S at the coincidence boundary between W (001) and TiN (001), lowest-energy site, one solute atom per 0.80 nm², 8:9 surface unit cell match, twist angle 45°, TiN strain -0.2% and -0.2%
functional: r2SCAN
remark: an idealized interface, with no sites tried inside the TiN
r_min(S–W) measured from the solute: 2.47 Å
r_min(S–Ti) measured from the solute: 2.62 Å
r_min(S–N) measured from the solute: 2.96 Å
S solute charge from Bader analysis: -1.14 e
site volume of the S solute from Voronoi tessellation: 16.0 Å³